Simulation summary

crystal & case & method & remark & C_Q (e²qQ/h) of ⁷¹Ga [MHz] \\
\hline
Ga-Zn-O in the amorphous phase (Ga:Zn at. ratio 5:1) & Ga atom (bonded to 4 O and 1 H; to 4 O without the defect; 1.74 Å from the defect) at an O vacancy with two H 2.7 and 4.2 Å away (charge +2; as one H on metal and a hydroxyl; the missing O was bonded to 3 Ga; the metals nearest to the vacant site are Ga at 2.0 Å, Ga at 2.1 Å, Ga at 2.4 Å, Ga at 2.8 Å and Ga at 3.4 Å) & HSE06 on r²SCAN geometries & such values missed their lab check; a learned potential made the glass; the sign means little, as η is near 1 & -18.5 \\